DFT results

ZnHf2C [R-3m]
functional: r²SCAN
unscreened plasma frequency: 4.11 eV
root mean square (RMS) electron velocity on the Fermi surface: 4.85 ×10⁵ m/s
ρ·λ: 15.3 ×10⁻¹⁶ Ω m²
lowest plasma frequency ω_p: 3.27 eV
ħω_p (max): 4.47 eV
ρλ along the most favorable axis: 13.0 ×10⁻¹⁶ Ω m²

AgBiO3 (silver bismuthate) [Cmmm]
functional: r²SCAN
unscreened plasma frequency: 2.25 eV
root mean square (RMS) electron velocity on the Fermi surface: 3.82 ×10⁵ m/s
ρ·λ: 38.3 ×10⁻¹⁶ Ω m²
lowest plasma frequency ω_p: 1.97 eV
ħω_p (max): 2.42 eV
ρλ along the most favorable axis: 33.4 ×10⁻¹⁶ Ω m²

FeNiCa2N2 [Pmmm]
functional: r²SCAN
unscreened plasma frequency: 0.68 eV
root mean square (RMS) electron velocity on the Fermi surface: 2.95 ×10⁵ m/s
ρ·λ: 380 ×10⁻¹⁶ Ω m²
lowest plasma frequency ω_p: 0.20 eV
ħω_p (max): 0.90 eV
ρλ along the most favorable axis: 264 ×10⁻¹⁶ Ω m²

AlAg [Pmmn]
functional: r²SCAN
unscreened plasma frequency: 6.05 eV
root mean square (RMS) electron velocity on the Fermi surface: 10.1 ×10⁵ m/s
ρ·λ: 14.4 ×10⁻¹⁶ Ω m²
lowest plasma frequency ω_p: 5.49 eV
ħω_p (max): 6.38 eV
ρλ along the most favorable axis: 13.2 ×10⁻¹⁶ Ω m²

AuAgCa2 [P21/m]
functional: r²SCAN
unscreened plasma frequency: 4.42 eV
root mean square (RMS) electron velocity on the Fermi surface: 5.50 ×10⁵ m/s
ρ·λ: 15.6 ×10⁻¹⁶ Ω m²
lowest plasma frequency ω_p: 3.81 eV
ħω_p (max): 5.32 eV
ρλ along the most favorable axis: 11.4 ×10⁻¹⁶ Ω m²

Mg3YLa [Imma]
functional: r²SCAN
unscreened plasma frequency: 1.80 eV
root mean square (RMS) electron velocity on the Fermi surface: 2.22 ×10⁵ m/s
ρ·λ: 37.9 ×10⁻¹⁶ Ω m²
lowest plasma frequency ω_p: 1.68 eV
ħω_p (max): 1.88 eV
ρλ along the most favorable axis: 35.9 ×10⁻¹⁶ Ω m²

Pd9Mn2V [P4/mmm]
functional: r²SCAN
unscreened plasma frequency: 3.71 eV
root mean square (RMS) electron velocity on the Fermi surface: 3.23 ×10⁵ m/s
ρ·λ: 14.1 ×10⁻¹⁶ Ω m²
lowest plasma frequency ω_p: 3.19 eV
ħω_p (max): 3.94 eV
ρλ along the most favorable axis: 12.1 ×10⁻¹⁶ Ω m²

GaZnDy [P63/mmc]
functional: r²SCAN
unscreened plasma frequency: 3.85 eV
root mean square (RMS) electron velocity on the Fermi surface: 5.49 ×10⁵ m/s
ρ·λ: 21.1 ×10⁻¹⁶ Ω m²
lowest plasma frequency ω_p: 2.41 eV
ħω_p (max): 4.39 eV
ρλ along the most favorable axis: 17.4 ×10⁻¹⁶ Ω m²

SnRh6Mn [P4/mmm]
functional: r²SCAN
unscreened plasma frequency: 3.27 eV
root mean square (RMS) electron velocity on the Fermi surface: 2.64 ×10⁵ m/s
ρ·λ: 13.9 ×10⁻¹⁶ Ω m²
lowest plasma frequency ω_p: 3.22 eV
ħω_p (max): 3.36 eV
ρλ along the most favorable axis: 12.7 ×10⁻¹⁶ Ω m²

YAgBi2 [P4/nmm]
functional: r²SCAN+rVV10
unscreened plasma frequency: 4.72 eV
root mean square (RMS) electron velocity on the Fermi surface: 8.83 ×10⁵ m/s
ρ·λ: 22.1 ×10⁻¹⁶ Ω m²
lowest plasma frequency ω_p: 2.92 eV
ħω_p (max): 5.40 eV
ρλ along the most favorable axis: 18.1 ×10⁻¹⁶ Ω m²

YMgPt2Zn2 [P-3m1]
functional: r²SCAN
unscreened plasma frequency: 5.43 eV
root mean square (RMS) electron velocity on the Fermi surface: 7.68 ×10⁵ m/s
ρ·λ: 14.0 ×10⁻¹⁶ Ω m²
lowest plasma frequency ω_p: 4.08 eV
ħω_p (max): 6.00 eV
ρλ along the most favorable axis: 11.5 ×10⁻¹⁶ Ω m²

Zr5Si3 [I4/mcm]
functional: r²SCAN
unscreened plasma frequency: 2.62 eV
root mean square (RMS) electron velocity on the Fermi surface: 3.13 ×10⁵ m/s
ρ·λ: 24.1 ×10⁻¹⁶ Ω m²
lowest plasma frequency ω_p: 1.94 eV
ħω_p (max): 3.61 eV
ρλ along the most favorable axis: 13.9 ×10⁻¹⁶ Ω m²

Co3Fe [P4/mmm]
functional: r²SCAN
unscreened plasma frequency: 7.04 eV
root mean square (RMS) electron velocity on the Fermi surface: 5.77 ×10⁵ m/s
ρ·λ: 7.66 ×10⁻¹⁶ Ω m²
lowest plasma frequency ω_p: 6.70 eV
ħω_p (max): 7.21 eV
ρλ along the most favorable axis: 6.88 ×10⁻¹⁶ Ω m²

NpU3Rb3S8 [R-3m]
functional: r²SCAN+rVV10
unscreened plasma frequency: 1.33 eV
root mean square (RMS) electron velocity on the Fermi surface: 2.94 ×10⁵ m/s
ρ·λ: 82.7 ×10⁻¹⁶ Ω m²
lowest plasma frequency ω_p: 0.10 eV
ħω_p (max): 1.62 eV
ρλ along the most favorable axis: 55.3 ×10⁻¹⁶ Ω m²

InCu2RhSc4 [R-3m]
functional: r²SCAN
unscreened plasma frequency: 3.98 eV
root mean square (RMS) electron velocity on the Fermi surface: 4.32 ×10⁵ m/s
ρ·λ: 13.9 ×10⁻¹⁶ Ω m²
lowest plasma frequency ω_p: 3.68 eV
ħω_p (max): 4.13 eV
ρλ along the most favorable axis: 13.0 ×10⁻¹⁶ Ω m²

SnSc3Se2 [Immm]
functional: r²SCAN
unscreened plasma frequency: 3.61 eV
root mean square (RMS) electron velocity on the Fermi surface: 5.48 ×10⁵ m/s
ρ·λ: 21.2 ×10⁻¹⁶ Ω m²
lowest plasma frequency ω_p: 3.39 eV
ħω_p (max): 3.90 eV
ρλ along the most favorable axis: 19.7 ×10⁻¹⁶ Ω m²

Sn4Pt2Ni [R-3m]
functional: r²SCAN
unscreened plasma frequency: 6.07 eV
root mean square (RMS) electron velocity on the Fermi surface: 9.36 ×10⁵ m/s
ρ·λ: 12.7 ×10⁻¹⁶ Ω m²
lowest plasma frequency ω_p: 4.36 eV
ħω_p (max): 6.76 eV
ρλ along the most favorable axis: 10.3 ×10⁻¹⁶ Ω m²

AuPd6Nb [P4/mmm]
functional: r²SCAN
unscreened plasma frequency: 4.32 eV
root mean square (RMS) electron velocity on the Fermi surface: 4.83 ×10⁵ m/s
ρ·λ: 14.5 ×10⁻¹⁶ Ω m²
lowest plasma frequency ω_p: 3.18 eV
ħω_p (max): 4.78 eV
ρλ along the most favorable axis: 12.2 ×10⁻¹⁶ Ω m²

Co4Ti3Zr2 [P21/c]
functional: r²SCAN
unscreened plasma frequency: 2.03 eV
root mean square (RMS) electron velocity on the Fermi surface: 1.70 ×10⁵ m/s
ρ·λ: 22.3 ×10⁻¹⁶ Ω m²
lowest plasma frequency ω_p: 1.71 eV
ħω_p (max): 2.20 eV
ρλ along the most favorable axis: 19.0 ×10⁻¹⁶ Ω m²

IrCo2Fe [P4/mmm]
functional: r²SCAN
unscreened plasma frequency: 6.46 eV
root mean square (RMS) electron velocity on the Fermi surface: 5.31 ×10⁵ m/s
ρ·λ: 7.29 ×10⁻¹⁶ Ω m²
lowest plasma frequency ω_p: 6.35 eV
ħω_p (max): 6.52 eV
ρλ along the most favorable axis: 7.22 ×10⁻¹⁶ Ω m²

SnPdY [Pnma]
functional: r²SCAN
unscreened plasma frequency: 3.80 eV
root mean square (RMS) electron velocity on the Fermi surface: 5.32 ×10⁵ m/s
ρ·λ: 19.1 ×10⁻¹⁶ Ω m²
lowest plasma frequency ω_p: 3.48 eV
ħω_p (max): 4.33 eV
ρλ along the most favorable axis: 14.4 ×10⁻¹⁶ Ω m²

Ru6Cu3Sb8 [P-3m1]
functional: r²SCAN
unscreened plasma frequency: 1.38 eV
root mean square (RMS) electron velocity on the Fermi surface: 1.65 ×10⁵ m/s
ρ·λ: 48.8 ×10⁻¹⁶ Ω m²
lowest plasma frequency ω_p: 1.07 eV
ħω_p (max): 1.84 eV
ρλ along the most favorable axis: 26.2 ×10⁻¹⁶ Ω m²

Mg4Rh5Ir [P4/mmm]
functional: r²SCAN
unscreened plasma frequency: 4.67 eV
root mean square (RMS) electron velocity on the Fermi surface: 4.55 ×10⁵ m/s
ρ·λ: 11.7 ×10⁻¹⁶ Ω m²
lowest plasma frequency ω_p: 1.45 eV
ħω_p (max): 5.63 eV
ρλ along the most favorable axis: 8.08 ×10⁻¹⁶ Ω m²

GaZrPd2 [Fm-3m]
functional: r²SCAN
unscreened plasma frequency: 4.43 eV
root mean square (RMS) electron velocity on the Fermi surface: 4.35 ×10⁵ m/s
ρ·λ: 11.6 ×10⁻¹⁶ Ω m²

Pt9Y2Ge [P4/mmm]
functional: r²SCAN
unscreened plasma frequency: 3.21 eV
root mean square (RMS) electron velocity on the Fermi surface: 3.55 ×10⁵ m/s
ρ·λ: 19.9 ×10⁻¹⁶ Ω m²
lowest plasma frequency ω_p: 2.73 eV
ħω_p (max): 3.43 eV
ρλ along the most favorable axis: 17.5 ×10⁻¹⁶ Ω m²

AlNi8Lu3 [P63/mmc]
functional: r²SCAN
unscreened plasma frequency: 2.36 eV
root mean square (RMS) electron velocity on the Fermi surface: 1.96 ×10⁵ m/s
ρ·λ: 19.0 ×10⁻¹⁶ Ω m²
lowest plasma frequency ω_p: 2.09 eV
ħω_p (max): 2.83 eV
ρλ along the most favorable axis: 13.2 ×10⁻¹⁶ Ω m²

ZnZr4C2S [P-6m2]
functional: r²SCAN
unscreened plasma frequency: 3.29 eV
root mean square (RMS) electron velocity on the Fermi surface: 3.57 ×10⁵ m/s
ρ·λ: 18.5 ×10⁻¹⁶ Ω m²
lowest plasma frequency ω_p: 1.75 eV
ħω_p (max): 3.84 eV
ρλ along the most favorable axis: 14.3 ×10⁻¹⁶ Ω m²

Ni2PtAl [I-4m2]
functional: r²SCAN
unscreened plasma frequency: 5.23 eV
root mean square (RMS) electron velocity on the Fermi surface: 3.18 ×10⁵ m/s
ρ·λ: 9.12 ×10⁻¹⁶ Ω m²
lowest plasma frequency ω_p: 4.62 eV
ħω_p (max): 6.28 eV
ρλ along the most favorable axis: 7.46 ×10⁻¹⁶ Ω m²

Ga2Zn4Sc [Cmmm]
functional: r²SCAN
unscreened plasma frequency: 5.84 eV
root mean square (RMS) electron velocity on the Fermi surface: 8.49 ×10⁵ m/s
ρ·λ: 12.9 ×10⁻¹⁶ Ω m²
lowest plasma frequency ω_p: 5.73 eV
ħω_p (max): 6.01 eV
ρλ along the most favorable axis: 12.0 ×10⁻¹⁶ Ω m²

CrMoW [I4mm]
functional: r²SCAN
unscreened plasma frequency: 5.00 eV
root mean square (RMS) electron velocity on the Fermi surface: 4.90 ×10⁵ m/s
ρ·λ: 10.8 ×10⁻¹⁶ Ω m²
lowest plasma frequency ω_p: 4.97 eV
ħω_p (max): 5.05 eV
ρλ along the most favorable axis: 10.1 ×10⁻¹⁶ Ω m²

Zr2Mg3 [R-3m]
functional: r²SCAN
unscreened plasma frequency: 3.51 eV
root mean square (RMS) electron velocity on the Fermi surface: 4.55 ×10⁵ m/s
ρ·λ: 20.2 ×10⁻¹⁶ Ω m²
lowest plasma frequency ω_p: 2.90 eV
ħω_p (max): 3.77 eV
ρλ along the most favorable axis: 17.3 ×10⁻¹⁶ Ω m²

SnCa2SbN [P4/mmm]
functional: r²SCAN
unscreened plasma frequency: 3.83 eV
root mean square (RMS) electron velocity on the Fermi surface: 7.65 ×10⁵ m/s
ρ·λ: 26.5 ×10⁻¹⁶ Ω m²
lowest plasma frequency ω_p: 3.68 eV
ħω_p (max): 4.10 eV
ρλ along the most favorable axis: 25.8 ×10⁻¹⁶ Ω m²